DFT results

- Pd6CuAuIn2 (space group P-1), +1.6% (001) biaxial strain, out-of-plane dimension fixed: HSEsol+SOC density of states within about 0.4 eV of the Fermi level 0.291 states/eV per atom